Calculated properties

We ran transition-state theory on optB88-vdW//r2SCAN+rVV10 on the reaction [C6H6N]H* + Ru(EtCp)2 → [C6H6N]Ru(EtCp)* + EtCpH (Ru(EtCp)2 = bis(ethylcyclopentadienyl)ruthenium) at a full inhibitor layer of aniline (bound by aniline → aniline*; 0.9 per nm²) on a-Al2O3 with 7.2 F/nm² (1.11 nm² slab cell, gas phase at 10 Pa) (remark: not checked against measurements; an unconfirmed saddle; one patch of a glass that a learned potential made; the separated products may be too high; the slab has a lower form; with estimated vibrations) and found that its log10 of the site-normalized net reaction rate in s⁻¹ at 150 °C, with competing channels neglected is -13.5, its log10 of the site-normalized net reaction rate in s⁻¹ at 250 °C, with competing channels neglected is -10.2 and its log10 of the site-normalized net reaction rate in s⁻¹ at 350 °C, with competing channels neglected is -8.3.

We ran transition-state theory on rev-vdW-DF2//r2SCAN+rVV10 on the reaction Hf(NMe2)4 → HfC8H24N4(H)* (in which the surface's O-H bond parts, with what it took from the surface in brackets; Hf(NMe2)4 = tetrakis(dimethylamido)hafnium) at a full inhibitor layer of isopropanol (bound by iPrOH + OH* → C3H7O* + H2O; 5.0 per nm²), less one molecule per cell, on amorphous HfO2 with 6.7 OH per nm² (1.19 nm² cell, gas at 10 Pa) (remark: not checked against measurements; one patch of a glass that a learned potential made; the product can fall back, so it assumes a further step that takes 1 s; with estimated vibrations) and found that its log10 of the site-normalized net reaction rate in s⁻¹ at 150 °C, with competing channels neglected is -27.5, its log10 of the site-normalized net reaction rate in s⁻¹ at 250 °C, with competing channels neglected is -26.2 and its log10 of the site-normalized net reaction rate in s⁻¹ at 350 °C, with competing channels neglected is -25.3.